compound & symmetry & case & functional & result \\
\hline
Co$_{2}$AlSi$_{2}$ & P$\bar{3}$m1, #164 & biaxial ε$_{∥}$ = -0.75%, (10$\bar{1}$0) plane & PBEsol & density of states within about 0.2 eV of the Fermi level 0.292 states/eV per atom; energy relative to the unstrained cell 1.839 meV/atom; mean in-plane stress, positive in tension -3.304 GPa \\
Ta$_{2}$Nb$_{2}$GeSi & P4mm, #99 & constrained to the Ta$_{2}$Zr$_{2}$GeSi lattice & mBEEF & density of states within about 0.2 eV of the Fermi level 0.516 states/eV per atom \\
Hg$_{4}$SSe$_{2}$Te & P4/mmm, #123 & constrained to the Pb$_{4}$SSe$_{2}$Te lattice & BLYP & density of states within about 0.2 eV of the Fermi level 0.901 states/eV per atom \\
RhPdZnAl & P4mm & +3% uniaxial strain along [110], other dimensions held & HSE06 & density of states within about 0.2 eV of the Fermi level 0.216 states/eV per atom; mean Fermi velocity 8.109 10⁵ m/s; energy relative to the unstrained cell 11.05 meV/atom; uniaxial stress, positive in tension 8.261 GPa \\
CdAu$_{2}$Al & P4/mmm, #123 & - & HSE06 & density of states within about 0.2 eV of the Fermi level 0.231 states/eV per atom; mean Fermi velocity 12.98 10⁵ m/s; shear modulus (Hill average) 18.18 GPa; Young's modulus (Hill average) 51.67 GPa; elastic constant C11 114.9 GPa; elastic constant C12 96.62 GPa \\
Zr2Ga & I4/mmm & - & PBEsol & density of states within about 0.2 eV of the Fermi level 0.908 states/eV per atom; mean Fermi velocity 3.644 10⁵ m/s; Drude plasma energy (mean over directions) 4.638 eV; Drude plasma energy (in the basal plane) 4.896 eV; Drude plasma energy (along c) 4.075 eV; resistivity times mean free path, ρλ (mean over directions) 11.20 10⁻¹⁶ Ω m² \\
Ca$_{3}$AgAl$_{3}$Sn$_{2}$ & P$\bar{6}$2m, #189 & - & PBEsol & density of states within about 0.2 eV of the Fermi level 0.266 states/eV per atom; shear modulus (Hill average) 41.24 GPa; Young's modulus (Hill average) 99.41 GPa; elastic constant C11 100.7 GPa; elastic constant C12 34.98 GPa; elastic constant C13 29.17 GPa \\
PdCuO$_{2}$ & R$\bar{3}$m, #166 & - & TM & density of states within about 0.2 eV of the Fermi level 0.824 states/eV per atom; mean Fermi velocity 2.883 10⁵ m/s \\